Formula  Symmetry  Functional  V/N [Å3/atom]
LaTa2NbN6  I4/mmm  r2SCAN  12.5